Sr7V4Te12O41 in P-1 | hybrid DFT (HSE06) | calculated Eg^dir 3.99 eV | bandgap calculated with spin–orbit coupling (SOC) 4.00 eV | calculated minimum direct band gap with spin-orbit coupling 4.00 eV
Na6HfO5 in I4mm | hybrid DFT (HSE06) | calculated Eg^dir 4.05 eV | bandgap calculated with spin–orbit coupling (SOC) 4.05 eV | calculated minimum direct band gap with spin-orbit coupling 4.05 eV
BaPaUO6 in P-31c | hybrid DFT (HSE06) | calculated Eg^dir 3.58 eV
K2CeI4Br2 in C2/m | r2SCAN+rVV10 | calculated Eg^dir 0.91 eV | bandgap calculated with spin–orbit coupling (SOC) 0.83 eV
CsTlNpF6 in P312 | r2SCAN+U | calculated Eg^dir 2.91 eV | bandgap calculated with spin–orbit coupling (SOC) 2.73 eV
Rb6OSI2 in Fm-3m | r2SCAN+rVV10 | calculated Eg^dir 1.22 eV | bandgap calculated with spin–orbit coupling (SOC) 1.22 eV
KMg2MoF8 in C2/m | r2SCAN+U | calculated Eg^dir 4.57 eV
RbYHgTe3 in Cmcm | hybrid DFT (HSE06) | calculated Eg^dir 1.67 eV | bandgap calculated with spin–orbit coupling (SOC) 1.42 eV | calculated minimum direct band gap with spin-orbit coupling 1.42 eV
C12H12CuN2O2S in P-1 | hybrid DFT (HSE06) | calculated Eg^dir 3.28 eV
Li2CeAcSe4 in P2/m | hybrid DFT (HSE06) | calculated Eg^dir 2.50 eV
Li3MnFeO6 in C2 | hybrid DFT (HSE06) | calculated Eg^dir 2.94 eV
Na3HgAs in P2_1/m | r2SCAN+rVV10 | calculated Eg^dir 0.45 eV | bandgap calculated with spin–orbit coupling (SOC) 0.32 eV